{"compound": "Al-Cu-Ir compound Al4CuIr", "space_group": "I422", "method": "DFT (LDA)", "mean atomic volume [Å³/atom]": 14.7}
{"compound": "Sn3Si4C3", "space_group": "Cm", "method": "hybrid DFT (HSE06)", "mean atomic volume [Å³/atom]": 16.3}